DFT (r2SCAN) gives Mn2FeGe (space group F-43m) a reflectivity at 450 nm of 51 %, a reflectivity at 550 nm of 51 %, a reflectivity at 633 nm of 53 % and a reflectivity at 650 nm of 53 %. r2SCAN+rVV10 predicts that monoclinic CdSb₂O₄ (space group C2/m) has an electron effective mass along [010] of 0.56 mₑ, an electron effective mass along a direction 5° from [001] of 0.64 mₑ and an effective mass of electrons at an angle of 5° to the normal of the (100) plane of 1.8 mₑ.